CuAu-I ordered InGaAs2 in P-4m2, Be on Ga's site next to interstitial H, In and Ga in alternate (001) planes (the real alloy is mostly random), charge 0, Cs symmetry | RPBE at r²SCAN's lattice (remark: the cell may be too small) | bond length r(H–As) at the defect centre (64-site cell, one-point Brillouin-zone sampling) 1.557 angstrom | bond length r(Be–H) at the defect centre (64-site cell, one-point Brillouin-zone sampling) 1.788 angstrom